Computed values

Compound	System	Theory	Remark	Energy barrier measured from the isolated adsorbed reactants [eV]
acac(ads) + N₂H₄(ads) → Hacac(ads) + NH₂NH(ads) on Rh(100)	Hacac: acetylacetone (enol), acac: acetylacetonate	rev-vdW-DF2	this method missed its lab check; a lower minimum lies just before the saddle	0.39
reaction SiCl* + H* → HCl* + Si* on Si-terminated tetragonal WSi2(112) precovered with 14.5 O per nm²	1.24 nm² cell	optB88-vdW//rev-vdW-DF2	the same calculation in rev-vdW-DF2 missed its lab check on clean surfaces' barriers; the surface itself rearranges; the layer rearranges into a higher form than its reference, and a lower one may exist; the layer rearranges into a lower form than its reference; the layer has a lower arrangement that the search missed; the barrier may be too high, as the path starts above the reactants' lowest state; may include a further rebuilding of the surface	2.21
reaction Mo(CH2CHCH2)Cp(CO)2* + O* → Mo(cyclo[CCHCHCHCH])(CH2CHCH2)(CO)2* + OH* on Mo(111)	-	r²SCAN+rVV10//rev-vdW-DF2	the same calculation in rev-vdW-DF2 missed its lab check	0.76
Langmuir–Hinshelwood step Ni(tmeda)(CH₃)Cl* + H* → Ni(tmeda)Cl* + CH₄* on Ni(111)	tmeda: tetramethylethylenediamine	rev-vdW-DF2	this method missed its lab check; only an estimate, as no saddle converged; further bonds break past the saddle	0.63
reaction NH₃* + Br* → NH₂* + HBr* on Sc/Si-terminated ScSi(010) (axes c < a < b)	-	RPBE//rev-vdW-DF2	a lower minimum lies just before the saddle	2.61
the reaction Cu(hfac)(vtms)* + O* → Cu(vtms)* + CF3C(O)2CHC(CF3)O* on Cu(111)	hfac: hexafluoroacetylacetonate, vtms: vinyltrimethylsilane, SiC5H12	r²SCAN+rVV10//rev-vdW-DF2	the same calculation in rev-vdW-DF2 missed its lab check; only an estimate, as no saddle converged	0.61
the reaction CH3OH* + Br* → CH3O* + HBr* on W(110)	-	r²SCAN+rVV10//rev-vdW-DF2	the same calculation in rev-vdW-DF2 missed its lab check	1.44
surface step AlH(CH₃)₂* + CuCl* → AlH(CH₃)₂Cl* + Cu* on the Al/Cu-terminated (101) surface of θ-CuAl₂	-	r²SCAN+rVV10//rev-vdW-DF2	the same calculation in rev-vdW-DF2 missed its lab check; further bonds break past the saddle	0.26
reaction Al(C₂H₅)₃I* + ZrI₃* → Al(C₂H₅)₂I* + Zr(C₂H₅)I₃* on D0₂₃-structured ZrAl₃(110) with Al termination	-	RPBE//rev-vdW-DF2	a reactant or product has no intact minimum	0.89
Al(C₂H₅)* + H* → Al* + C₂H₆* on the Al-terminated NiAl(100) surface	-	optB88-vdW//rev-vdW-DF2	the same calculation in rev-vdW-DF2 missed its lab check	1.89
surface reaction CHCCCHCHO* + O* ⟶ CHCCCHCO* + OH* on the Ir(100) slab	-	rev-vdW-DF2	this method missed its lab check	1.10
reaction Ru(Me-amd)2(CO)2* + O* → Ru(Me-amd)(CO)2* + CH3NC(CH3)(O)NCH3* on Ru(0001) precovered with 7.5 O per nm²	1.59 nm² cell, Me-amd: N,N'-dimethylacetamidinate	rev-vdW-DF2	this method missed its lab check on clean surfaces' barriers; the barrier may be far too high, as the path may not begin at the reactant's lowest pose; the barrier may be too low, as DFT didn't follow the whole path; a lower path may have been missed; only an estimate, as no saddle converged	4.19
MoF₂* + H* → MoF* + HF* step on the (110) facet of tetragonal-phase MoSi₂ with Mo/Si termination	-	RPBE//rev-vdW-DF2	the saddle is only one stage's, and another may be higher; DFT didn't follow the whole path	0.96
surface reaction CCHCH₂CHC* + O* ⟶ CCHCHCHC* + OH* on the Pt(111) slab	-	r²SCAN+rVV10//rev-vdW-DF2	the same calculation in rev-vdW-DF2 missed its lab check; may include the slab's own magnetism	1.68
the reaction Hf(N(CH3)2)2CpN* + H* → Hf(N(CH3)2)CpN* + HN(CH3)2* on Hf/N-terminated HfN(100)	-	optB88-vdW//rev-vdW-DF2	the same calculation in rev-vdW-DF2 missed its lab check; a much lower path may exist	2.15
reaction Si3H8* + F* → SiH3SiH2SiH2* + HF* on Ru/Si-terminated CsCl-type RuSi(110) precovered with 12.3 F per nm²	0.97 nm² cell	RPBE//rev-vdW-DF2	the surface itself rearranges; the layer rearranges into a lower form than its reference; an adsorbed state may be short-lived; it may split as it lands; the layer has a lower arrangement that the search missed; the barrier may be too high, as the path starts above the reactants' lowest state; may include a further rebuilding of the surface	2.74
Si₂H₆* + F* -> SiH₃SiH₂* + HF* on Si/Ti-terminated Ti₅Si₃ (0001)	-	r²SCAN+rVV10//rev-vdW-DF2	the same calculation in rev-vdW-DF2 missed its lab check; run without spin, with rev-vdW-DF2's change with spin added; the program warned about an electronic state; a much lower path may exist	3.10
reaction MoH2Cp2* + H* → MoH2(Cp)* + CpH* on Si-terminated Mo5Si3(110)	-	rev-vdW-DF2	this method missed its lab check; the path may rise further; only an estimate, as no saddle converged	1.45
the reaction ScCp3* + H* → ScCp2* + CpH* on Al/Sc-terminated Al3Sc(111) precovered with 6.9 H per nm²	2.03 nm² cell	rev-vdW-DF2	this method missed its lab check on clean surfaces' barriers; the surface itself rearranges; the search may have missed a lower arrangement of the layer; a lower path, on which other bonds change too, may exist; only an estimate, as no saddle converged	2.01
the reaction Ru(Me-amd)2(CO)2* + H* → Ru(Me-amd)(CO)2* + HMe-amd* on Al/Ru-terminated RuAl(110)	HMe-amd: N,N'-dimethylacetamidine, Me-amd: N,N'-dimethylacetamidinate	RPBE//rev-vdW-DF2	only an estimate, as no saddle converged	0.87
reaction of surface-bound Si₂H₆ with one fluorine adatom to yield SiH₃SiH₂ and HF, both adsorbed, on the Si-terminated (210) face of HfSi (b axis shortest, a axis longest)	-	rev-vdW-DF2	this method missed its lab check; an adsorbate has partly split; only an estimate, as no saddle converged	1.57
reaction Co(acac)* + H* → Co* + Hacac* on Co/Si-terminated CoSi2(110)	Hacac: acetylacetone (enol), acac: acetylacetonate	RPBE//rev-vdW-DF2	the saddle is only one stage's, and another may be higher; DFT didn't follow the whole path	1.42
the reaction TiCl4* + H* → TiCl3* + HCl* on Al-terminated Al3Ti(110) precovered with 17.1 H per nm²	1.4 nm² cell	RPBE//rev-vdW-DF2	an adsorbed state may be short-lived; the barrier may be far too high, as the path may not begin at the reactant's lowest pose; the surface itself rearranges; the layer rearranges into a higher form than its reference, and a lower one may exist; the search may have missed a lower arrangement of the layer	2.54